CdSb-type ZnAs; revPBE+D3; computed least direct gap: 0.78 eV
monoclinic Ca3WO6 (P2_1/c); r2SCAN0; computed least direct gap: 6.07 eV